Q: What does r2SCAN with half a core hole give for an O atom (neighbours Ga at 1.80 Å (which has 3 O), Zn at 2.06 Å (4 O), Zn at 2.11 Å (4 O), Zn at 2.16 Å (4 O); 2.41 Å from the defect) at an O vacancy (charge +2; the missing O was bonded to 2 Ga and 1 Zn; nearest metals Ga at 1.9 Å, Zn at 2.2 Å, Zn at 3.3 Å, Zn at 3.5 Å and Zn at 3.5 Å) in a-GaZnO (Ga:Zn = 1:5) (1 eV broadening, energies calibrated against the measured ZnO peak) (remark: such values missed their lab check; a learned potential made the glass; includes a lasting rearrangement of the glass)?
A: The photon energy at which the O K-edge absorption cross section first reaches 0.25 Mb is 531.27 eV, the O K-edge XAS intensity-weighted average energy (IWAE, 528–548 eV) is 538.68 eV, the O K-edge XANES peak energy (peak 1 of 5) is 532.9 eV, the hν at the 2nd of 5 O K-edge absorption maxima is 536.3 eV, the position of the 3rd of 5 oxygen K-edge X-ray absorption peaks is 538.3 eV and the oxygen K-edge absorption peak energy (4th of 5 peaks) is 540.9 eV.

Task: estimate the HSE06+D3(BJ) result for the oxygen-vacancy–fluorine complex near the interface of amorphous-SiO₂-capped monolayer MoS₂ (within non-crystalline SiO₂, 1.8 Å from interface no. 1) (remark: one site in one model; includes a wider rearrangement of the stack; not checked against measurements).
Answer: binding energy (positive if bound) relative to interstitial F 6.9 Å into the amorphous SiO2 (Fermi level at the VBM of monolayer MoS2) 4.09 eV, binding energy (positive if bound) relative to interstitial F 6.9 Å into the amorphous SiO2 (Fermi level at mid-gap of monolayer MoS2) 3.01 eV and binding energy (positive if bound) relative to interstitial F 6.9 Å into the amorphous SiO2 (Fermi level at the CBM of monolayer MoS2) 1.31 eV

Q: What does RPBE//r2SCAN+rVV10 give for the reaction Co(CO)3(NO) → Co(CO)2(NO)* + CO (neutral ligand's displacement) on hydroxylated α-Al₂O₃(0001) with 15.3 bridging OH/nm² (cell cross-section 1.37 nm² parallel to the surface) (remark: not checked against measurements)?
A: The activation barrier relative to the adsorbed state is 1.56 eV, the ΔE‡ measured from the infinitely separated reactants is 1.90 eV, the E_a,rev (from adsorbed products) is 0.58 eV and the max(E_j − E_i) over all states i and later states j of the reaction path, including the desorbed state is 1.90 eV.

Q: What does PBEsol on HSE06 geometries give for a nearest-neighbor B_C–Be_Si pair in 4H-silicon carbide (4H polytype, charge -2, spin 1/2, on the hexagonal site of Si and the quasi-cubic site of C, about Cs symmetry, nucleus: B with 3 Si at 1.91 Å and 1 Be at 2.12 Å, part of the defect and with the most spin)?
A: The ¹¹B Fermi contact term A_iso is 61.5 MHz, the dipolar hyperfine coupling T of ¹¹B (A∥ = a_iso + 2T) is 27.3 MHz, the nuclear quadrupole coupling constant of ¹¹B is 2.04 MHz and the net unpaired spin inside the atomic Voronoi polyhedron is 0.438 electrons.

Task: estimate the DFT-HSE06 result for near-interfacial oxygen vacancy in the HfSiO₄/Si(001) system (2.7 Å into the amorphous HfSiO4 from interface 1, the upper (001) face of Si against HfSiO4, total charge 0, reaction: the O vacancy + H2 → 2 H on its cations) (remark: one path at one site in one model; an end point may not be fully relaxed; more than one step, with one saddle converged; not checked against measurements).
Answer: ΔE‡ (forward) 0.69 eV

Q: What does r2SCAN+rVV10//rev-vdW-DF2 give for the reaction Pt(Cp)* + H* → Pt* + CpH* on Pt(111) (remark: this method puts whole depositions too far uphill)?
A: The reaction energy with each species adsorbed separately is 0.11 eV.

Task: estimate the PBEsol ΔSCF on r2SCAN+rVV10 geometries result for a C atom (bonded to H and 2 C; one of 3 alike) of intact adsorbed pyridine on fluorinated (-111) facet of m-HfO₂ (θ_F = 18.3 nm⁻²) (at a coverage of 0.76/nm²) (remark: not checked against measurements; the surface is metastable, as it has a lower form; a bond of the surface opens).
Answer: C 1s core-level shift relative to C bonded to H and 2 C in gas-phase pyridine, averaged over 3 such atoms 0.53 eV

Task: estimate the PBEsol + transition-state theory with r2SCAN vibrations result for interstitial Lu in LuSi (space group Cmcm) (remark: the same calculation in r2SCAN missed its lab check on diffusion in compounds; its lowest form is Lu on Si's site plus Si interstitial).
Answer: log10 of the defect diffusion coefficient along the b axis in cm²/s at 300 °C -16.4